DFT results

gaseous Cu(hfac)2, hfac: hexafluoroacetylacetonato by PBE0-D3(BJ) => dipole moment 0.00 D, HOMO energy -8.12 eV, calculated HOMO-LUMO gap 4.75 eV, zero-point energy 356.3 kJ/mol, standard entropy at 298 K 715 J/(mol K), harmonic wavenumber of the strongest infrared band 1241 cm-1
GaN (wurtzite), Be content 8.33% and Zr content 8.33% of cation sites, stress-free, one quasi-random Ga40Be4Zr4N48 cell by r2SCAN+rVV10 (remark: not checked against measurements) => longitudinal sound speed along c at open circuit 7.77 km/s
gas-phase dissociative electron attachment e⁻ + In(EtCp)Me → InMe + EtCp⁻ by B2GP-PLYP-D3(BJ)//ωB97X-D3(BJ) (remark: not checked against measurements) => thermochemical threshold energy at 0 K -0.51 eV
hydrogen-covered 4H-SiC(11-20), reaction SiH2(g) + H* → SiH3* (insertion in a surface bond) at a surface Si atom, 1.07 nm² cell by transition-state theory on ωB97M-V//r2SCAN+rVV10 with a CCSD(T) cluster correction (remark: not checked against measurements; a structure isn't fully relaxed) => log10 of the rate of crossing the barrier in s⁻¹ (from the gas at 1 Torr, per free site, 1100 °C) 4.6, log10 of the rate of crossing the barrier in s⁻¹ (from the gas at 1 Torr, per free site, 1350 °C) 4.4, log10 of the rate of crossing the barrier in s⁻¹ (from the gas at 1 Torr, per free site, 1600 °C) 4.2